Task: estimate the r2SCAN+rVV10 result for a surface Ir atom (bonded to 9 Ir, and to Cl of the adsorbate; 0.1 Å above the adsorbate-free surface's top heavy atom; one of 2 alike) beside intact adsorbed InCl3 on bare Ir(111) (coverage 0.98 per nm²) (remark: at best metastable, as a reacted form is lower).
Answer: smallest bond length d(Ir–Ir) 2.69 Å, max. Ir-Ir bond distance 2.78 Å and surface–adsorbate Ir–Cl bond length 2.41 Å